Simulation summary

Task: estimate the rev-vdW-DF2 result for Mo_Pt in the outermost atomic layer of Pt(111) (remark: this method missed its lab check on pure metals).
Answer: Mo-for-Pt substitution energy vs. solid molybdenum and platinum -0.82 eV and energy change on moving the impurity to this site from an equivalent site 4.6 Å below the surface 1.00 eV

Q: What does rev-vdW-DF2 on r²SCAN+rVV10 geometries give for one Re atom on free-standing monolayer h-BN with a 21.8° tilt boundary of pentagons and heptagons, with B-B bonds (remark: not checked against measurements; assumes that the spin changes freely)?
A: The through-sheet diffusion barrier from above, starting at the landing site is 1.68 eV and the out-of-plane diffusion barrier across the sheet from the bottom side, from the landing site is 1.36 eV.